formula; case; theory; remark; hole–dopant scattering potential (rms matrix element × cell volume) for states 0.64 Å⁻¹ apart and 0.34 eV from the band edge [eV Å³]
Si-substituted GaAs (F-43m, 3.7% Si occupancy on the As site, 8.1×10²⁰ cm⁻³); periodic dopants in the neutral charge state, lattice vectors of the r2SCAN-relaxed undoped host, spin-orbit effects omitted; LAK on r²SCAN geometries; not checked against measurements; 45